DFT results

Task: estimate the r2SCAN+rVV10 result for La$_{3}$As$_{2}$Se (space group Immm, No. 71).
Answer: energy of formation -2.04 eV per atom

Q: What does r2SCAN give for Fe$_{2}$Sr$_{3}$O$_{5}$ (space group Immm, No. 71)?
A: The energy of formation is -2.39 eV per atom.

Task: estimate the r2SCAN result for ReZrP (space group Pnma, No. 62).
Answer: energy of formation -0.91 eV per atom

Task: estimate the r2SCAN result for CoBaSi$_{2}$ (space group Cmcm, No. 63).
Answer: energy of formation -0.21 eV per atom